First-principles data

Calculations on the reaction Ru(tmm)(CO)3 → Ru(tmm)(CO)2* + CO (Ru(tmm)(CO)3 = tricarbonyl(trimethylenemethane)ruthenium) at a full inhibitor layer of (dimethylamino)trimethylsilane (bound by SiMe3(NMe2) + H* → SiC3H9* + C2H7N; 3.1 per nm²) on hydroxylated monoclinic HfO2(-111) surface with 2.3 terminal and 2.3 bridging OH groups per nm² (1.31 nm² surface unit cell) with r²SCAN+rVV10 (remark: not checked against measurements; from a constrained structure, not a true saddle) yield a transition-state energy (relative to the separated reactants) of 4.40 eV, an activation barrier (from the adsorbed state) of 4.84 eV and a shift of the transition-state energy by the inhibitor (inhibited less uninhibited surface, each at its best site) of 3.87 eV.
With transition-state theory on rev-vdW-DF2//r²SCAN+rVV10, we obtain for the reaction C4H7O* + H2O → butanal + OH* at a full inhibitor layer of butanal (bound by butanal → C4H7O* + ½ H2; 5.6 per nm²) on bare TiN(100) (1.78 nm² cell, gas at 10 Pa) (remark: r2SCAN+rVV10 missed its lab check on layers' densities and losses; includes a rearrangement of the surface; other bonds change too; the loss may only thin the layer) a log10 of the net rate per site in s⁻¹, ignoring competing reactions (150 °C) of 4.7, a log10 of the net rate per site in s⁻¹, ignoring competing reactions (250 °C) of 4.4, a log10 of the net rate per site in s⁻¹, ignoring competing reactions (350 °C) of 4.1 and a log10 of the net rate per site in s⁻¹, ignoring competing reactions (450 °C) of 3.8.
With HSE06-D3(BJ)//r²SCAN+rVV10, we obtain for (ethylcyclopentadienyl)(pyrrolyl)ruthenium adsorbed on a full inhibitor layer of (dimethylamino)trimethylsilane (bound by SiMe3(NMe2) + H* → SiC3H9* + C2H7N; 2.8 per nm²) on amorphous SiO2 with 4.1 OH/nm² (1.45 nm² surface unit cell) (remark: not checked against measurements; one patch of a glass that a learned potential made; the slab has a lower form) a molecular adsorption energy (negative if bound) of -0.68 eV.
Calculations on the reaction [C4H10O3Si]H* + RuO4 → [C4H10O3Si]ORuO2(OH)* at a full inhibitor layer of butyltrihydroxysilane (bound by Si(nBu)(OH)3 → SiC4H11O3* + ½ H2; 5.1 per nm²) on bare Ru(0001) (1.57 nm² cell) with r²SCAN+rVV10 (remark: not checked against measurements; the adsorbed precursor is ionized, so this holds only at about one per cell) yield an activation barrier (from the adsorbed state) of 1.52 eV.